Simulation summary

According to LAK on r2SCAN geometries, an O atom (neighbours Ga at 1.88 Å (which has 4 O), Zn at 2.02 Å (4 O), Zn at 2.07 Å (4 O), In at 2.35 Å (5 O); 2.53 Å from the defect) at interstitial H (charge -1; as H on metal; nearest metals Zn at 1.6 Å, In at 1.8 Å, Ga at 2.5 Å, Zn at 3.0 Å and In at 3.2 Å) in a-InGaZnO4 model prepared by cooling at 270 K/ps (remark: such values missed their lab check; a learned potential made the glass; usually not the lowest form at this charge) has a NQCC C_Q for ¹⁷O of -2.51 MHz and an EFG tensor asymmetry of 0.54.
At the LAK on r2SCAN geometries level, an O atom (bonded to 2 In and 1 Ga; to 2 In and 1 Zn without the defect; 2.33 Å from the defect) at an O vacancy (charge +2; the missing O was bonded to 1 In and 2 Ga; nearest metals In at 2.1 Å, Ga at 2.6 Å, Ga at 2.7 Å, Zn at 3.2 Å and In at 3.3 Å) in amorphous InGaZnO_x (In/Ga/Zn molar ratio 2/1/1) (remark: such values missed their lab check; a learned potential made the glass) shows a NQCC C_Q for ¹⁷O of 6.03 MHz.
At the HSE06 on r2SCAN geometries level, an O atom (bonded to 2 Ga and 1 Zn; 2.51 Å from the defect) at an O vacancy (charge 0; the missing O was bonded to 3 Ga; nearest metals Ga at 1.6 Å, Ga at 1.7 Å, Ga at 2.4 Å, Ga at 2.8 Å and Zn at 3.1 Å) in amorphous ternary oxide containing gallium and zinc in a mole ratio of 2 to 1 (remark: such values missed their lab check; a learned potential made the glass; includes a lasting rearrangement of the glass) shows a NQCC C_Q for ¹⁷O of 5.83 MHz.
At the LAK on r2SCAN geometries level, an O atom (neighbours Ga at 1.81 Å (which has 4 O), Ga at 1.87 Å (4 O), Zn at 1.99 Å (4 O); 3.89 Å from the defect) at interstitial H (charge -1; as H on metal; nearest metals Zn at 1.6 Å, Zn at 1.7 Å, Zn at 2.9 Å, Ga at 3.2 Å and In at 3.5 Å) in amorphous In-Ga-Zn oxide (In:Ga:Zn = 1:1:4) (remark: such values missed their lab check; a learned potential made the glass; usually not the lowest form at this charge; includes a lasting rearrangement of the glass; the sign means little, as η is near 1) shows a NQCC C_Q for ¹⁷O of -4.42 MHz and an EFG tensor asymmetry of 0.89.